A boron dopant on a carbon site (BC) (site 3 of 3) in Sn5SiC6 in P31m (site fraction 1/18) was studied in DFT-PBEsol, where its ΔE_sub equals 0.53 eV.
Within PBE+D3(BJ), W2S3Se in Cm is found to have a volume of 18.0 Å³/atom.
MoTiGe2Si2(100) surface in C2 (thickness t = 6.3 Å) was studied in DFT-PBE, where its nearest-neighbor distance averaged over all atoms equals 2.559 Å, its extent of the slab's atomic coordinates along the surface normal equals 4.684 Å and its minimum atomic pair distance r_min equals 2.509 Å.
L10 PtCo(101) surface in P4/mmm (thickness t = 13.1 Å) was studied in EAM (force field), where its surface energy per unit area equals 2.41 J m-2.
ordered W0.5Mo0.5O3 in Pmn21 was studied in r²SCAN+rVV10 (remark: without LO-TO splitting), where its top zone-centre optical mode equals 1066 cm⁻¹.
Cd substituting for Au in I-AuBr in I41/amd (6.25% Cd) was studied in PBE+D3(BJ), where its calculated widest gap in the density of states around EF equals 0.942 eV and its calculated E_gap (HOMO-LUMO) equals 0.000 eV.
A (11-20) slab of zinc silicon nitride (ZnSiN2) in P3m1 (thickness t = 7.7 Å) was studied in DFT (LDA) (remark: doubtful: it includes the strain energy of another functional's geometry), where its surface energy per unit area equals 1.58 J m-2.
Within DFT-HSE06, a two-dimensional crystal of indium monotelluride (InTe) in P63/mmc (1-layer-thick film) is found to have an ionization potential (IP) of 5.86 eV.
Within rev-vdW-DF2, a sheet of tetragonal BiOI in P4/nmm (1 layer) is found to have an EA of 4.94 eV.
rutile hafnia(001) surface in P42/mnm (thickness t = 8.0 Å) was studied in PBE0@PBE, where its ionization potential (IP) equals 6.82 eV.
An arsenic dopant on a tellurium site (AsTe) (next to 4 Cd) in Cd2MgTe3 in P3m1 (site fraction 1/12) was studied in DFT-PBE, where its lattice parameter along the a axis equals 4.615 Å, its lattice parameter c equals 11.37 Å, its average distance from the dopant site to its 4 nearest neighbors equals 2.642 Å and its change in average atomic volume equals -1.920 %.
ordered TiGa0.5Al0.5 in Pmmm was studied in DFT-PBE, where its formation enthalpy equals -0.43 eV/atom.